Computed values

| Formula | Symmetry | Functional | Result |
|---|---|---|---|
| AlEuTeO6 | #149 | r²SCAN shifted to the HSE06 gap | n_⊥c (λ = 589 nm) 1.88; n (E ∥ c, λ = 589 nm) 1.90 |
| Tl6ICl5 | #12 | r²SCAN+rVV10 shifted to the HSE06 gap | refractive index n along [100] at λ = 589 nm 2.29; index of refraction at 589 nm for light polarized perpendicular to the ab-plane 2.31; refractive index along the b axis at 589 nm 2.31 |
| C2H11N9O8 | #9 | r²SCAN+rVV10 shifted to the HSE06 gap | refractive index along the b axis at 589 nm 1.53; principal refractive index at 589 nm (6° from a) 1.74; refractive index at 589 nm nearly normal to the ab plane 1.79 |
| RuBa2Rb3O6 | #12 | r²SCAN shifted to the HSE06 gap | refractive index at 589 nm nearly normal to the ab plane 2.06; principal refractive index at 589 nm (9° from a) 2.13; refractive index along the b axis at 589 nm 2.14 |
| C16H32CuN14O6 | #2 | r²SCAN+rVV10 shifted to the HSE06 gap | principal refractive index at 589 nm (27° from a) 1.51; n (λ = 589 nm, E at 35° to c) 1.72; principal refractive index at 589 nm (52° from b) 1.76 |
| Cd2Ca2As3 | #12 | r²SCAN shifted to the HSE06 gap | refractive index along the b axis at 589 nm 3.72; principal refractive index at 589 nm (4° from a) 3.83; refractive index at 589 nm nearly normal to the ab plane 4.27 |
| Cs4OF2 | Pbam | r²SCAN+rVV10 shifted to the HSE06 gap | refractive index n along [100] at λ = 589 nm 1.76; refractive index along the b axis at 589 nm 1.78; n (E ∥ c, λ = 589 nm) 1.78 |
| Al3Sr3N5 | #2 | r²SCAN shifted to the HSE06 gap | principal refractive index at 589 nm (23° from b) 2.20; principal refractive index at 589 nm (19° from a) 2.23; n (λ = 589 nm, E at 40° to c) 2.26 |
| calcium phosphide (Ca3P2) | #164 | r²SCAN+rVV10 shifted to the HSE06 gap | n_⊥c (λ = 589 nm) 2.99; n (E ∥ c, λ = 589 nm) 3.05 |
| RbBCl3 | #58 | r²SCAN+rVV10 shifted to the HSE06 gap | refractive index n along [100] at λ = 589 nm 1.69; refractive index along the b axis at 589 nm 1.72; n (E ∥ c, λ = 589 nm) 1.74 |
| SnMn5O8 | #1 | r²SCAN+U shifted to the HSE06 gap | n (λ = 589 nm, E at 19° to c) 1.63; n(589 nm, E nearly ⊥ ac) 2.08; principal refractive index at 589 nm (4° from a) 2.48 |
| LaBaSb2Se6 | #14 | r²SCAN+rVV10 shifted to the HSE06 gap | refractive index along the b axis at 589 nm 3.52; n (λ = 589 nm, E at 36° to c) 4.01; principal refractive index at 589 nm (39° from a) 4.64 |
| PaAgLi2S4 | #10 | r²SCAN shifted to the HSE06 gap | n (λ = 589 nm, E at 30° to c) 2.78; refractive index along the b axis at 589 nm 3.14; principal refractive index at 589 nm (13° from a) 3.39 |
| CuZnP2O7 | P21/c | r²SCAN shifted to the HSE06 gap | n (λ = 589 nm, E at 42° to c) 1.65; principal refractive index at 589 nm (21° from a) 1.76; refractive index along the b axis at 589 nm 1.77 |
| SnTl2CdPo4 | #121 | r²SCAN+rVV10 shifted to the HSE06 gap | n_⊥c (λ = 589 nm) 4.04; n (E ∥ c, λ = 589 nm) 4.06 |
| VTl2I2Br4 | #71 | r²SCAN+U+rVV10 shifted to the HSE06 gap | refractive index n along [100] at λ = 589 nm 2.77; refractive index along the b axis at 589 nm 3.25; n (E ∥ c, λ = 589 nm) 2.24 |